With DFT (LDA), we obtain for PbFCl-type bismuthyl bromide a mean electron mass of 0.38 m_e.
With r2SCAN+D3(BJ)-ATM, we obtain for Li2H6SeSO10 (P1, #1) (biaxial ε∥ = +1.6%, (010) plane) (remark: doubtful: this method may have relaxed the cell to another structure than the given one) a mean electron mass of 0.83 m_e.